First-principles data

| compound | case | functional | remark | segregation energy from layer 8 to the surface layer, negative if favorable [eV] | segregation energy from the eighth atomic layer to the second atomic layer (a fourfold site next to two anions) (negative if favourable) [eV] | segregation energy from the eighth atomic layer to the second atomic layer (a threefold site next to one anion) (negative if favourable) [eV] | E_seg, L8 → L4 (negative if favorable) [eV] | ΔE_seg from layer 8 to layer 6 (negative values favour segregation) [eV] |
|---|---|---|---|---|---|---|---|---|
| clean GaAs(001)-c(4×4)β, strained by −3.0% in its plane | neutral C atom on As's site, 1.20 nm² cell | HSE06-D3(BJ)//r2SCAN+rVV10 | r2SCAN+rVV10 missed its lab check; its electronic state is in doubt | 0.32 | 0.18 | 0.13 | -0.44 | 0.04 |